Simulation summary

1. H_i defect near the interface of nitrided SiO2 on the (11-20) face of 4H-SiC, 4.9 Å into the amorphous SiO2 from interface 2, bonded to 1 O at charge +1, bonded to 1 Si at charge -1: r2SCAN (remark: one site in one model; its depth differs with its charge; the same calculation in HSE06 missed its lab check) thermodynamic charge-state transition energy (+1/-1) measured from the valence band top of 4H-SiC 1.67 eV